Crystal & Space group & Functional & Elastic constant C44 [GPa] & Poisson's ratio (Hill average) & Longitudinal speed of sound in a polycrystal [km/s] & Transverse speed of sound in a polycrystal [km/s] & Elastic Debye temperature [K] \\
\hline
Cd$_{3}$Zn$_{2}$STe$_{4}$ & R3m & PET-OMAD-S (machine-learned potential) & 15.27 & 0.347 & 3.421 & 1.658 & 178.8 \\
MgGeS2 & P4/mmm & DFT (PBEsol) & 36.41 & 0.229 & 6.208 & 3.680 & 461.1 \\
Cd$_{2}$ZnTe$_{3}$ & P3m1 & MACE-MPA-0 (machine-learned potential) & 11.42 & 0.335 & 3.178 & 1.582 & 162.5 \\
Rh2MnIn & P4/mmm & PET-OMat-S (machine-learned potential) & 87.18 & 0.306 & 4.919 & 2.602 & 347.2 \\